Task: estimate the r2SCAN+rVV10 result for Y3SnBr5 [C2/m].
Answer: ρ 4.50 g/cm^3, formation energy with respect to competing phases 67 meV atom⁻¹ and crystal binding energy relative to isolated atoms 4.41 eV atom⁻¹

Task: estimate the r2SCAN+D4 result for triclinic PtTe2Cl6 [P-1].
Answer: ρ 4.24 g/cm^3 and formation energy with respect to competing phases 44 meV atom⁻¹

Task: estimate the DFT-r2SCAN result for orthorhombic Na3Pd2Sb [Amm2].
Answer: ρ 5.16 g/cm^3, formation energy with respect to competing phases 127 meV atom⁻¹, crystal binding energy relative to isolated atoms 2.66 eV atom⁻¹ and total DOS at the Fermi energy 0.21 per eV per atom

Q: What does DFT-r2SCAN give for Ti6PtGe [Pm-3]?
A: The ρ is 7.24 g/cm^3, the formation energy with respect to competing phases is 22 meV atom⁻¹, the crystal binding energy relative to isolated atoms is 5.28 eV atom⁻¹ and the total DOS at the Fermi energy is 1.02 per eV per atom.